First-principles data

| Crystal | System | Functional | Remark | Result |
|---|---|---|---|---|
| O_i near the SiO2/Si(001) interface at a biaxial strain of ε = +1.5% | 0.5 Å into the Si from interface 1, bonded to 2 Si at charge 0 | HSE06 | one site in one model; the defect moves or rebonds away from this site | net spin magnetic moment in charge state 0 0.00 Bohr magnetons; nearest-neighbour distance of the O atom (O–Si), q = 0 1.613 Å; partial charge of the oxygen atom from intrinsic atomic orbitals, charge state 0 -0.90 e |
| O vacancy with added S near the amorphous HfO2/amorphous SiO2 interface | 0.3 Å into the a-HfO2 from interface 1 | HSE06 | one site in one model; the passivant doesn't stay bonded at the defect | net spin magnetic moment in charge state +5 1 Bohr magnetons; nearest-neighbour distance of the S atom (S–O), q = +5 1.441 Å; partial charge of the sulfur atom from intrinsic atomic orbitals, charge state +5 1.16 e; largest Hirshfeld atomic magnetic moment, on S, in charge state +5 0.53 Bohr magnetons |